DFT results

HSE06 + SOC run on triclinic AuI7Pb2 (space group P-1, #2), valence-band holes finished: Seebeck coefficient at 600 K and a carrier concentration of 1e+18 cm⁻³ = 700 uV/K, Seebeck coefficient at 600 K and a carrier concentration of 1e+19 cm⁻³ = 502 uV/K, Seebeck coefficient at 600 K and a carrier concentration of 1e+20 cm⁻³ = 306 uV/K, Seebeck coefficient at 600 K and a carrier concentration of 1e+21 cm⁻³ = 130 uV/K